Relaxed structures from a DFT study of Si3H8 adsorbed on Si-terminated tetragonal MoSi2(112) precovered with 2.4 (CH3)3CN per nm²

They can include metastable forms and reference structures, such as a clean host or a free molecule. Learned potentials proposed many of the starting structures, and made any amorphous part.

A slab (C16H44Mo32N4Si83), relaxed in rev-vdW-DF2 with the first 64 atoms held:
179
Lattice="12.8556 0 0 -0.0108 12.8556 0 0 0 30" pbc="T T F"
Si 0.033 0.033 6
Si 6.461 0.033 6
Si 3.244 3.247 6
Si 9.672 3.247 6
Si 0.028 6.461 6
Si 6.456 6.461 6
Si 3.239 9.675 6
Si 9.667 9.675 6
Si 4.03 0.817 6.673
Si 10.458 0.817 6.673
Si 0.814 4.031 6.673
Si 7.242 4.031 6.673
Si 4.025 7.245 6.673
Si 10.453 7.245 6.673
Si 0.808 10.459 6.673
Si 7.236 10.459 6.673
Mo 1.63 1.631 7.321
Mo 8.058 1.631 7.321
Mo 4.841 4.845 7.321
Mo 11.269 4.845 7.321
Mo 1.624 8.059 7.321
Mo 8.052 8.059 7.321
Mo 4.836 11.273 7.321
Mo 11.263 11.273 7.321
Si 5.657 2.445 7.968
Si 12.085 2.445 7.968
Si 2.44 5.659 7.968
Si 8.868 5.659 7.968
Si 5.652 8.873 7.968
Si 12.079 8.873 7.968
Si 2.435 12.087 7.968
Si 8.863 12.087 7.968
Si 0.015 0.015 8.641
Si 6.443 0.015 8.641
Si 3.226 3.229 8.641
Si 9.654 3.229 8.641
Si 0.01 6.443 8.641
Si 6.438 6.443 8.641
Si 3.221 9.657 8.641
Si 9.649 9.657 8.641
Mo 4.042 0.829 9.289
Mo 10.47 0.829 9.289
Mo 0.826 4.043 9.289
Mo 7.253 4.043 9.289
Mo 4.037 7.257 9.289
Mo 10.465 7.257 9.289
Mo 0.82 10.471 9.289
Mo 7.248 10.471 9.289
Si 1.642 1.643 9.937
Si 8.069 1.643 9.937
Si 4.853 4.857 9.937
Si 11.281 4.857 9.937
Si 1.636 8.071 9.937
Si 8.064 8.071 9.937
Si 4.847 11.285 9.937
Si 11.275 11.285 9.937
Si 5.639 2.427 10.609
Si 12.066 2.427 10.609
Si 2.422 5.641 10.609
Si 8.85 5.641 10.609
Si 5.633 8.855 10.609
Si 12.061 8.855 10.609
Si 2.417 12.069 10.609
Si 8.845 12.069 10.609
Mo 0.022 0.019 11.291
Mo 6.45 0.019 11.291
Mo 3.232 3.232 11.286
Mo 9.659 3.232 11.285
Mo 0.017 6.447 11.29
Mo 6.445 6.446 11.29
Mo 3.226 9.66 11.285
Mo 9.654 9.66 11.284
Si 4.027 0.803 11.866
Si 10.454 0.803 11.863
Si 0.811 4.041 11.881
Si 7.238 4.041 11.882
Si 4.021 7.229 11.861
Si 10.449 7.229 11.862
Si 0.805 10.469 11.879
Si 7.233 10.47 11.878
Si 1.63 1.592 12.637
Si 8.057 1.592 12.637
Si 1.624 8.019 12.634
Si 8.053 8.019 12.634
Si 4.802 4.842 12.701
Si 11.23 4.842 12.7
Si 4.796 11.271 12.699
Si 11.224 11.27 12.698
Mo 5.638 2.425 13.163
Mo 12.066 2.426 13.162
Mo 2.409 5.623 13.192
Mo 8.837 5.623 13.192
Mo 5.632 8.852 13.16
Mo 12.06 8.852 13.16
Mo 8.832 12.05 13.191
Mo 2.403 12.05 13.191
Si 6.26 0.074 13.861
Si 12.688 0.074 13.858
Si 3.258 3.221 13.892
Si 9.684 3.223 13.89
Si 6.256 6.503 13.858
Si 12.682 6.502 13.858
Si 9.681 9.649 13.887
Si 3.253 9.652 13.889
Si 3.953 0.837 14.389
Si 10.378 0.841 14.38
Si 0.925 3.783 14.374
Si 7.352 3.783 14.376
Si 3.945 7.269 14.377
Si 10.378 7.263 14.38
Si 0.92 10.208 14.367
Si 7.35 10.206 14.365
N 0.886 5.528 14.941
N 7.317 5.53 14.941
N 0.879 11.95 14.94
N 7.31 11.947 14.939
H 2.076 1.227 16.247
H 8.484 1.232 16.217
H 2.056 7.681 16.219
H 8.528 7.656 16.24
H 0.302 1.423 16.355
H 6.714 1.409 16.391
C 0.988 5.793 16.434
C 7.412 5.793 16.436
H 0.284 7.86 16.366
H 6.759 7.875 16.354
C 0.972 12.205 16.435
C 7.409 12.197 16.434
H 3.108 5.295 16.486
H 9.522 5.258 16.529
H 3.091 11.706 16.523
H 9.53 11.707 16.508
C 1.16 0.839 16.722
C 7.591 0.832 16.724
H 11.678 5.848 16.69
H 5.245 5.901 16.659
C 1.155 7.285 16.716
C 7.61 7.282 16.721
H 5.243 12.258 16.68
H 11.662 12.286 16.672
H 2.036 3.934 16.907
H 8.419 3.908 16.911
H 12.387 4.221 16.888
H 5.912 4.26 16.867
H 2.013 10.335 16.9
H 8.46 10.332 16.89
H 5.945 10.628 16.869
H 12.347 10.649 16.866
C 2.178 5.023 17.006
C 8.576 4.994 17.025
C 2.151 11.423 17.018
C 8.595 11.42 17.009
C 6.092 5.328 17.069
C 12.544 5.294 17.086
C 6.105 11.698 17.076
C 12.517 11.718 17.072
H 4.181 2.627 17.649
H 1.238 0.993 17.809
H 7.715 0.983 17.808
H 1.262 7.445 17.801
H 7.701 7.439 17.807
H 8.667 5.21 18.101
H 2.289 5.259 18.076
H 2.239 11.637 18.095
H 8.688 11.633 18.085
H 12.584 5.446 18.176
H 6.118 5.485 18.159
H 6.14 11.844 18.167
H 12.549 11.864 18.163
H 4.157 0.657 19.061
Si 4.183 2.154 19.069
H 1.027 2.716 19.546
H 7.354 2.691 19.451
Si 6.09 2.904 20.216
Si 2.32 2.952 20.256
H 2.461 4.42 20.497
H 5.96 4.363 20.51
H 6.194 2.178 21.518
H 2.265 2.267 21.583

A slab (C16H44Mo32N4Si83), relaxed in rev-vdW-DF2 with the first 64 atoms held:
179
Lattice="12.8556 0 0 -0.0108 12.8556 0 0 0 30" pbc="T T F"
Si 0.033 0.033 6
Si 6.461 0.033 6
Si 3.244 3.247 6
Si 9.672 3.247 6
Si 0.028 6.461 6
Si 6.456 6.461 6
Si 3.239 9.675 6
Si 9.667 9.675 6
Si 4.03 0.817 6.673
Si 10.458 0.817 6.673
Si 0.814 4.031 6.673
Si 7.242 4.031 6.673
Si 4.025 7.245 6.673
Si 10.453 7.245 6.673
Si 0.808 10.459 6.673
Si 7.236 10.459 6.673
Mo 1.63 1.631 7.321
Mo 8.058 1.631 7.321
Mo 4.841 4.845 7.321
Mo 11.269 4.845 7.321
Mo 1.624 8.059 7.321
Mo 8.052 8.059 7.321
Mo 4.836 11.273 7.321
Mo 11.263 11.273 7.321
Si 5.657 2.445 7.968
Si 12.085 2.445 7.968
Si 2.44 5.659 7.968
Si 8.868 5.659 7.968
Si 5.652 8.873 7.968
Si 12.079 8.873 7.968
Si 2.435 12.087 7.968
Si 8.863 12.087 7.968
Si 0.015 0.015 8.641
Si 6.443 0.015 8.641
Si 3.226 3.229 8.641
Si 9.654 3.229 8.641
Si 0.01 6.443 8.641
Si 6.438 6.443 8.641
Si 3.221 9.657 8.641
Si 9.649 9.657 8.641
Mo 4.042 0.829 9.289
Mo 10.47 0.829 9.289
Mo 0.826 4.043 9.289
Mo 7.253 4.043 9.289
Mo 4.037 7.257 9.289
Mo 10.465 7.257 9.289
Mo 0.82 10.471 9.289
Mo 7.248 10.471 9.289
Si 1.642 1.643 9.937
Si 8.069 1.643 9.937
Si 4.853 4.857 9.937
Si 11.281 4.857 9.937
Si 1.636 8.071 9.937
Si 8.064 8.071 9.937
Si 4.847 11.285 9.937
Si 11.275 11.285 9.937
Si 5.639 2.427 10.609
Si 12.066 2.427 10.609
Si 2.422 5.641 10.609
Si 8.85 5.641 10.609
Si 5.633 8.855 10.609
Si 12.061 8.855 10.609
Si 2.417 12.069 10.609
Si 8.845 12.069 10.609
Mo 0.022 0.019 11.291
Mo 6.45 0.019 11.29
Mo 3.232 3.232 11.284
Mo 9.659 3.232 11.286
Mo 0.017 6.447 11.291
Mo 6.445 6.446 11.29
Mo 3.226 9.66 11.285
Mo 9.654 9.66 11.287
Si 4.026 0.802 11.863
Si 10.454 0.802 11.863
Si 0.81 4.042 11.879
Si 7.239 4.041 11.88
Si 4.021 7.23 11.859
Si 10.449 7.23 11.867
Si 0.805 10.469 11.88
Si 7.233 10.47 11.88
Si 1.63 1.591 12.635
Si 8.058 1.592 12.636
Si 1.624 8.019 12.636
Si 8.053 8.02 12.636
Si 4.802 4.841 12.697
Si 11.23 4.843 12.702
Si 4.795 11.27 12.699
Si 11.224 11.269 12.7
Mo 5.637 2.425 13.161
Mo 12.065 2.425 13.162
Mo 2.411 5.622 13.19
Mo 8.835 5.623 13.192
Mo 5.632 8.853 13.16
Mo 12.061 8.852 13.161
Mo 2.403 12.051 13.193
Mo 8.831 12.051 13.193
Si 6.259 0.074 13.858
Si 12.687 0.075 13.86
Si 3.258 3.221 13.887
Si 9.685 3.224 13.891
Si 6.256 6.503 13.854
Si 12.683 6.502 13.864
Si 3.251 9.65 13.888
Si 9.682 9.649 13.892
Si 3.952 0.838 14.382
Si 10.376 0.842 14.381
Si 0.928 3.779 14.369
Si 7.353 3.782 14.371
Si 3.948 7.267 14.372
Si 10.376 7.263 14.39
Si 0.918 10.209 14.371
Si 7.348 10.211 14.37
N 0.896 5.523 14.938
N 7.31 5.526 14.939
N 0.878 11.952 14.943
N 7.306 11.954 14.942
H 8.502 1.229 16.241
H 2.115 7.645 16.217
H 8.448 7.687 16.217
H 2.098 1.209 16.261
H 0.328 1.432 16.363
H 6.731 1.433 16.364
C 1.011 5.779 16.431
C 7.397 5.79 16.433
H 6.675 7.849 16.359
H 0.347 7.859 16.358
C 0.966 12.204 16.441
C 7.393 12.212 16.438
H 3.125 5.255 16.496
H 9.527 5.338 16.545
H 3.076 11.664 16.532
H 9.509 11.695 16.532
C 1.175 0.835 16.733
C 7.589 0.846 16.725
H 5.231 5.833 16.665
H 11.7 5.856 16.682
C 1.206 7.268 16.713
C 7.551 7.285 16.713
H 5.226 12.298 16.666
H 11.656 12.319 16.676
H 12.314 10.669 16.841
H 2.035 3.9 16.895
H 8.474 3.938 16.887
H 5.944 4.211 16.879
H 12.395 4.226 16.904
H 1.97 10.316 16.91
H 8.417 10.336 16.909
H 5.907 10.66 16.864
C 2.188 4.987 17.005
C 8.585 5.028 17.02
C 2.13 11.402 17.027
C 8.564 11.423 17.025
C 6.095 5.285 17.073
C 12.562 5.301 17.084
C 6.079 11.729 17.07
C 12.501 11.732 17.068
H 10.689 8.015 17.544
H 1.257 0.989 17.821
H 7.683 1.003 17.811
H 1.312 7.428 17.797
H 7.649 7.447 17.798
H 2.29 5.207 18.078
H 8.647 5.228 18.101
H 2.22 11.615 18.103
H 8.652 11.638 18.101
H 6.122 5.445 18.162
H 12.611 5.467 18.171
H 6.106 11.877 18.161
H 12.532 11.857 18.162
Si 10.862 8.454 18.964
H 10.247 9.806 19.13
H 12.322 8.565 19.264
H 10.598 4.043 19.37
H 8.412 6.829 20.205
Si 9.876 6.97 20.495
Si 10.85 4.836 20.609
H 12.327 4.962 20.8
H 10.286 4.091 21.774
H 9.995 7.587 21.856

A slab (C16H44Mo32N4Si83), relaxed in rev-vdW-DF2 with the first 64 atoms held:
179
Lattice="12.8556 0 0 -0.0108 12.8556 0 0 0 30" pbc="T T F"
Si 0.033 0.033 6
Si 6.461 0.033 6
Si 3.244 3.247 6
Si 9.672 3.247 6
Si 0.028 6.461 6
Si 6.456 6.461 6
Si 3.239 9.675 6
Si 9.667 9.675 6
Si 4.03 0.817 6.673
Si 10.458 0.817 6.673
Si 0.814 4.031 6.673
Si 7.242 4.031 6.673
Si 4.025 7.245 6.673
Si 10.453 7.245 6.673
Si 0.808 10.459 6.673
Si 7.236 10.459 6.673
Mo 1.63 1.631 7.321
Mo 8.058 1.631 7.321
Mo 4.841 4.845 7.321
Mo 11.269 4.845 7.321
Mo 1.624 8.059 7.321
Mo 8.052 8.059 7.321
Mo 4.836 11.273 7.321
Mo 11.263 11.273 7.321
Si 5.657 2.445 7.968
Si 12.085 2.445 7.968
Si 2.44 5.659 7.968
Si 8.868 5.659 7.968
Si 5.652 8.873 7.968
Si 12.079 8.873 7.968
Si 2.435 12.087 7.968
Si 8.863 12.087 7.968
Si 0.015 0.015 8.641
Si 6.443 0.015 8.641
Si 3.226 3.229 8.641
Si 9.654 3.229 8.641
Si 0.01 6.443 8.641
Si 6.438 6.443 8.641
Si 3.221 9.657 8.641
Si 9.649 9.657 8.641
Mo 4.042 0.829 9.289
Mo 10.47 0.829 9.289
Mo 0.826 4.043 9.289
Mo 7.253 4.043 9.289
Mo 4.037 7.257 9.289
Mo 10.465 7.257 9.289
Mo 0.82 10.471 9.289
Mo 7.248 10.471 9.289
Si 1.642 1.643 9.937
Si 8.069 1.643 9.937
Si 4.853 4.857 9.937
Si 11.281 4.857 9.937
Si 1.636 8.071 9.937
Si 8.064 8.071 9.937
Si 4.847 11.285 9.937
Si 11.275 11.285 9.937
Si 5.639 2.427 10.609
Si 12.066 2.427 10.609
Si 2.422 5.641 10.609
Si 8.85 5.641 10.609
Si 5.633 8.855 10.609
Si 12.061 8.855 10.609
Si 2.417 12.069 10.609
Si 8.845 12.069 10.609
Mo 0.022 0.019 11.29
Mo 6.45 0.019 11.291
Mo 3.231 3.232 11.287
Mo 9.659 3.232 11.285
Mo 0.017 6.447 11.29
Mo 6.444 6.447 11.29
Mo 3.226 9.66 11.285
Mo 9.654 9.659 11.284
Si 4.027 0.802 11.864
Si 10.454 0.803 11.861
Si 0.81 4.042 11.881
Si 7.238 4.041 11.882
Si 4.021 7.229 11.862
Si 10.449 7.229 11.862
Si 0.805 10.469 11.879
Si 7.232 10.47 11.878
Si 1.63 1.592 12.636
Si 8.058 1.592 12.637
Si 1.624 8.02 12.635
Si 8.052 8.019 12.634
Si 4.801 4.841 12.7
Si 11.229 4.842 12.7
Si 4.797 11.271 12.7
Si 11.224 11.27 12.698
Mo 5.638 2.425 13.162
Mo 12.065 2.425 13.162
Mo 2.409 5.623 13.193
Mo 8.836 5.623 13.193
Mo 5.631 8.853 13.16
Mo 12.06 8.852 13.16
Mo 8.833 12.05 13.191
Mo 2.403 12.05 13.192
Si 6.262 0.075 13.863
Si 12.689 0.074 13.858
Si 3.258 3.222 13.893
Si 9.683 3.222 13.89
Si 6.252 6.503 13.857
Si 12.682 6.502 13.857
Si 9.681 9.649 13.887
Si 3.252 9.652 13.889
Si 3.952 0.836 14.383
Si 10.38 0.838 14.377
Si 0.925 3.783 14.372
Si 7.35 3.783 14.376
Si 3.943 7.27 14.379
Si 10.376 7.265 14.38
Si 0.919 10.21 14.369
Si 7.35 10.206 14.364
N 0.883 5.527 14.941
N 7.312 5.53 14.942
N 7.313 11.948 14.938
N 0.878 11.952 14.942
H 2.081 1.223 16.247
H 8.552 1.193 16.243
H 8.529 7.647 16.249
H 2.067 7.661 16.238
H 6.76 7.877 16.349
H 0.31 1.429 16.356
H 6.786 1.427 16.369
C 0.973 5.787 16.437
C 7.401 5.792 16.437
H 0.296 7.862 16.363
C 0.967 12.207 16.438
C 7.414 12.193 16.434
H 9.508 5.25 16.529
H 3.09 5.276 16.527
H 9.522 11.648 16.511
H 3.083 11.694 16.535
C 1.164 0.841 16.725
C 7.634 0.822 16.727
H 5.235 5.92 16.659
H 11.662 5.869 16.668
C 1.155 7.277 16.723
C 7.605 7.279 16.723
H 5.248 12.305 16.67
H 11.657 12.303 16.669
H 2.001 3.913 16.903
H 8.402 3.903 16.913
H 12.346 4.233 16.867
H 5.884 4.269 16.852
H 1.993 10.329 16.898
H 8.416 10.302 16.897
H 5.91 10.659 16.854
H 12.33 10.661 16.861
C 2.147 5.001 17.022
C 8.562 4.989 17.027
C 2.138 11.416 17.024
C 8.579 11.387 17.013
C 6.075 5.333 17.064
C 12.516 5.302 17.072
C 6.095 11.724 17.068
C 12.507 11.729 17.07
H 4.539 2.089 17.371
H 1.246 0.999 17.812
H 7.738 0.971 17.813
H 1.25 7.434 17.809
H 7.687 7.437 17.81
H 2.235 5.213 18.098
H 8.654 5.206 18.102
H 2.223 11.623 18.101
H 8.677 11.601 18.088
H 6.102 5.477 18.156
H 12.545 5.45 18.162
H 6.129 11.858 18.16
H 12.537 11.873 18.162
Si 4.287 1.98 18.842
H 3.884 0.573 19.148
H 3.147 2.873 19.208
H 7.253 3.151 19.263
Si 6.188 2.544 20.118
H 7.493 12.496 20.225
Si 7.051 0.661 21.218
H 5.805 3.559 21.151
H 5.99 0.042 22.068
H 8.213 1.017 22.087

A slab (C16H44Mo32N4Si83), relaxed in rev-vdW-DF2 with the first 64 atoms held:
179
Lattice="12.8556 0 0 -0.0108 12.8556 0 0 0 30" pbc="T T F"
Si 0.033 0.033 6
Si 6.461 0.033 6
Si 3.244 3.247 6
Si 9.672 3.247 6
Si 0.028 6.461 6
Si 6.456 6.461 6
Si 3.239 9.675 6
Si 9.667 9.675 6
Si 4.03 0.817 6.673
Si 10.458 0.817 6.673
Si 0.814 4.031 6.673
Si 7.242 4.031 6.673
Si 4.025 7.245 6.673
Si 10.453 7.245 6.673
Si 0.808 10.459 6.673
Si 7.236 10.459 6.673
Mo 1.63 1.631 7.321
Mo 8.058 1.631 7.321
Mo 4.841 4.845 7.321
Mo 11.269 4.845 7.321
Mo 1.624 8.059 7.321
Mo 8.052 8.059 7.321
Mo 4.836 11.273 7.321
Mo 11.263 11.273 7.321
Si 5.657 2.445 7.968
Si 12.085 2.445 7.968
Si 2.44 5.659 7.968
Si 8.868 5.659 7.968
Si 5.652 8.873 7.968
Si 12.079 8.873 7.968
Si 2.435 12.087 7.968
Si 8.863 12.087 7.968
Si 0.015 0.015 8.641
Si 6.443 0.015 8.641
Si 3.226 3.229 8.641
Si 9.654 3.229 8.641
Si 0.01 6.443 8.641
Si 6.438 6.443 8.641
Si 3.221 9.657 8.641
Si 9.649 9.657 8.641
Mo 4.042 0.829 9.289
Mo 10.47 0.829 9.289
Mo 0.826 4.043 9.289
Mo 7.253 4.043 9.289
Mo 4.037 7.257 9.289
Mo 10.465 7.257 9.289
Mo 0.82 10.471 9.289
Mo 7.248 10.471 9.289
Si 1.642 1.643 9.937
Si 8.069 1.643 9.937
Si 4.853 4.857 9.937
Si 11.281 4.857 9.937
Si 1.636 8.071 9.937
Si 8.064 8.071 9.937
Si 4.847 11.285 9.937
Si 11.275 11.285 9.937
Si 5.639 2.427 10.609
Si 12.066 2.427 10.609
Si 2.422 5.641 10.609
Si 8.85 5.641 10.609
Si 5.633 8.855 10.609
Si 12.061 8.855 10.609
Si 2.417 12.069 10.609
Si 8.845 12.069 10.609
Mo 0.022 0.019 11.291
Mo 6.45 0.019 11.29
Mo 3.231 3.232 11.285
Mo 9.659 3.232 11.286
Mo 0.017 6.447 11.29
Mo 6.444 6.446 11.291
Mo 3.226 9.66 11.284
Mo 9.654 9.66 11.285
Si 4.026 0.802 11.862
Si 10.455 0.802 11.865
Si 0.81 4.042 11.882
Si 7.239 4.041 11.88
Si 4.021 7.229 11.861
Si 10.449 7.23 11.865
Si 0.805 10.469 11.878
Si 7.234 10.469 11.88
Si 1.63 1.592 12.637
Si 8.058 1.592 12.636
Si 1.624 8.019 12.633
Si 8.053 8.02 12.636
Si 4.801 4.841 12.7
Si 11.23 4.843 12.701
Si 4.797 11.27 12.698
Si 11.224 11.27 12.7
Mo 5.638 2.425 13.161
Mo 12.066 2.426 13.163
Mo 2.41 5.623 13.191
Mo 8.836 5.623 13.192
Mo 5.633 8.853 13.161
Mo 12.06 8.852 13.159
Mo 2.404 12.05 13.191
Mo 8.832 12.051 13.193
Si 6.262 0.073 13.856
Si 12.687 0.075 13.861
Si 3.256 3.221 13.888
Si 9.686 3.224 13.892
Si 6.256 6.503 13.86
Si 12.681 6.501 13.861
Si 9.681 9.648 13.889
Si 3.253 9.651 13.887
Si 3.954 0.836 14.379
Si 10.376 0.843 14.386
Si 0.926 3.783 14.376
Si 7.353 3.783 14.37
Si 3.946 7.27 14.376
Si 10.378 7.262 14.386
Si 0.92 10.206 14.364
Si 7.35 10.209 14.371
N 0.891 5.53 14.941
N 7.314 5.526 14.943
N 0.882 11.948 14.937
N 7.307 11.952 14.941
H 8.466 1.253 16.236
H 2.031 7.702 16.205
H 8.495 7.663 16.236
H 2.133 1.186 16.259
H 0.365 1.432 16.346
H 6.69 1.42 16.345
C 1.003 5.794 16.434
C 7.411 5.783 16.439
H 0.259 7.847 16.379
H 6.724 7.855 16.369
C 0.978 12.195 16.433
C 7.395 12.215 16.437
H 3.13 5.341 16.468
H 9.531 5.281 16.519
H 3.085 11.646 16.521
H 9.521 11.75 16.528
C 1.201 0.824 16.724
C 7.557 0.854 16.716
H 11.693 5.807 16.707
H 5.246 5.86 16.684
C 1.146 7.289 16.715
C 7.588 7.274 16.725
H 5.227 12.258 16.666
H 11.669 12.322 16.672
H 12.318 10.668 16.838
H 8.45 3.914 16.902
H 2.095 3.953 16.894
H 5.934 4.224 16.873
H 12.436 4.197 16.898
H 1.975 10.303 16.907
H 8.464 10.363 16.904
H 5.941 10.636 16.876
C 2.212 5.046 16.995
C 8.591 5.002 17.018
C 2.139 11.388 17.018
C 8.585 11.453 17.023
C 6.104 5.293 17.08
C 12.574 5.272 17.096
C 6.091 11.71 17.074
C 12.511 11.729 17.063
H 11.199 2.043 17.627
H 1.281 0.976 17.811
H 7.639 1.019 17.802
H 1.266 7.45 17.799
H 7.687 7.431 17.811
H 8.684 5.217 18.093
H 2.327 5.277 18.065
H 2.233 11.606 18.094
H 8.668 11.67 18.099
H 6.139 5.438 18.171
H 12.619 5.428 18.186
H 6.117 11.866 18.163
H 12.547 11.854 18.157
Si 10.798 2.156 19.062
H 9.632 1.253 19.305
H 2.366 2.743 19.281
H 10.372 3.561 19.337
H 0.11 0.175 20.325
Si 1.534 3.001 20.494
H 1.102 4.432 20.478
Si 12.518 1.586 20.554
H 2.38 2.778 21.705
H 11.941 1.649 21.935
